[rev-vdW-DF2] ZnLiKSbP [P4/nmm]: energy of formation = -0.46 eV per atom
[DFT-r2SCAN] beta-BiB3O6 [P21/c], no spin: energy of formation = -2.19 eV per atom
[r²SCAN+rVV10] thallium antimony disulfide (TlSbS2) [P2_1/c]: energy of formation = -0.38 eV per atom
[DFT-r2SCAN] TiTa3C2 [Pm]: energy of formation = -0.65 eV per atom
[DFT-r2SCAN] Al12Ta5Ti3Hf8 [P6mm]: energy of formation = -0.44 eV per atom
[r²SCAN+rVV10] Ta4PdCs6Cl4F24 [P-1]: energy of formation = -3.22 eV per atom
[DFT-r2SCAN] WMgCaBaN4 [I-4]: energy of formation = -1.12 eV per atom
[DFT-r2SCAN] Ga3ZnMo [R-3m]: energy of formation = 0.07 eV per atom
[DFT-r2SCAN] tungsten silicide (WSi2) [Fddd], treated as non-magnetic: energy of formation = -0.18 eV per atom [expt.: WSi2 (tetragonal, I4/mmm): formation enthalpy -92.9 kJ/mol]
[r²SCAN+U] Ir2Rh4Pt3Ni3O18 [P3]: energy of formation = -0.89 eV per atom
[DFT-r2SCAN] Ga3ZnCu3 [P4mm]: energy of formation = -0.06 eV per atom
[r²SCAN+rVV10] B6As2P [Fddd]: energy of formation = -0.20 eV per atom